DFT results

| formula | symmetry | case | theory | remark | result | experimental value |
|---|---|---|---|---|---|---|
| TaPt3 | Pm-3m | - | DFT-HSE06 | - | density of states within about 0.2 eV of the Fermi level 0.904 states/eV per atom; mean Fermi velocity 3.512 10⁵ m/s | - |
| hexagonal Mg2Ni | - | - | DFT-PBEsol | - | formation energy -0.15 eV/atom | formation enthalpy -51.9 kJ/mol, or -0.179 eV/atom |
| C10H8Br2F2N2Pt | P-1 | under 0.5 GPa pressure | HSE06+D3(BJ) | - | computed smallest direct gap 3.442 eV; hole mass (harmonic mean over directions) 3.676 m_e | - |
| AgTaO3 | Pm-3m | - | DFT-HSE06 | doubtful | mean electron effective mass 0.42 m_e | - |
| ReSnTeS2Se | Cm | - | r²SCAN+rVV10 | - | density of states within about 0.4 eV of the Fermi level 0.370 states/eV per atom | - |
| IrRu4Ag | P3m1 | - | MACE-MPA-0 (machine-learned potential) | - | elastic constant C44 76.70 GPa; Poisson's ratio (Hill average) 0.293; longitudinal speed of sound in a polycrystal 5.558 km/s; transverse speed of sound in a polycrystal 3.005 km/s; elastic Debye temperature 409.8 K | - |
| Mg6Te5Se | C2/m | -3.6% [010] uniaxial strain, lateral dimensions fixed | DFT-HSE06 | - | mean electron effective mass 0.23 m_e | - |
| Hf2Co2Cu | P4/mbm | - | PET-OMat-S (machine-learned potential) | - | bulk modulus 148 GPa | - |
| In4Ga3P5Sb2 | R3m | - | optPBE-vdW | - | computed band gap 0.00 eV | - |
| C15 ZrCr2 | Fd-3m | - | DFT-PBEsol | without LO-TO splitting | highest zone-center phonon frequency 349 cm-1 | - |
| RbErS2 | P6_3/mmc | - | DFT-HSE06 | - | net magnetic moment 0.75 μB/atom | - |
| spinel Ni3Se4 | - | - | DFT-r2SCAN | - | lattice constant a 9.925 Å; density 6.686 g/cm³; mean distance to the nearest neighbour 2.323 Å; shortest distance from Se to its first shell of neighbours 2.292 Å; longest distance from Se to its first shell of neighbours 2.401 Å | a = 9.94 Å (trüstedite), density 6.62 g/cm³ (trüstedite, calculated from X-ray cell) |
| AgZnGaS3 | Cm | (001) plane strained biaxially by -2% | mBJ | - | mean electron effective mass 0.27 m_e | - |
| V2Al | I4/mcm | - | PET-OMat-S (machine-learned potential) | - | volume 14.6 Å³/atom | - |
| corundum-type Ga2O3 | - | - | HSE06@PBE | - | computed band gap 4.38 eV | band gap 5.1 eV (α, corundum) |
| Cu3In2Ag | Amm2 | - | vdW-DF-C09 | - | volume 15.8 Å³/atom | - |
| Ta2Au | C2/m | on the lattice of V2Au | r²SCAN+rVV10 | - | density of states within about 0.2 eV of the Fermi level 0.686 states/eV per atom | - |
| Li6AsBi | P-6m2 | - | DFT-r2SCAN | - | hole mass (harmonic mean over directions) 0.323 m_e; shear modulus (Hill average) 24.89 GPa; Young's modulus (Hill average) 58.70 GPa; elastic constant C11 74.72 GPa; elastic constant C12 18.82 GPa | - |
| CaLuCuS3 | Cmcm | - | DFT-PBEsol | - | mean electron effective mass 0.73 m_e | - |
| RuFe3Zn4 | P4/mmm | constrained to the RuFe3Al4 lattice | DFT (LDA) | - | net magnetic moment 0.78 μB/atom | - |
| NaCu2InTiSe4 | P-42m | constrained to the Cu2AgInTiSe4 lattice | DSH | - | computed smallest direct gap 2.277 eV | - |
| V3Fe | Pm-3n | - | DFT-PBEsol | - | bulk modulus 234 GPa | - |
| Rb2TeBr2Cl2I2 | C2/m | -4.5% uniaxial strain along [010] | GLLB-SC | - | computed band gap 3.08 eV | - |
| Hf4NbFe5 | P4/mmm | opposite spins on successive (100) layers | DFT-PBEsol | - | volume 14.6 Å³/atom | - |
| BeCd6Se7 | R3 | - | DFT (LDA) | doubtful: it includes the strain energy of another functional's geometry | formation energy -0.54 eV/atom | - |
| B7N3P3As | Imm2 | under 12 GPa pressure | DFT-HSE06 | - | volume 8.7 Å³/atom | - |
| Cu4AgSn | C2 | - | MACE-MPA-0 (machine-learned potential) | without LO-TO splitting | highest zone-center phonon frequency 197 cm-1 | - |
| Ge3SeTe2 | Pmmn | (100) plane strained biaxially by -1% | DFT-r2SCAN | - | volume 25.4 Å³/atom | - |
| MgK2SnS4 | P-42m | constrained to the MgAg2SnS4 lattice | DFT-r2SCAN | - | mean electron effective mass 0.35 m_e | - |
| RbInI4O12 | C2 | (001) plane strained biaxially by +0.5% | DFT-PBEsol | - | mean electron effective mass 1.70 m_e | - |
| Zr4SeS5Te2 | P1 | - | HSE06+D3(BJ) | - | computed band gap 0.42 eV | - |
| KIrS2 | P-3m1 | - | DFT-PBEsol | - | elastic Debye temperature 317.9 K | - |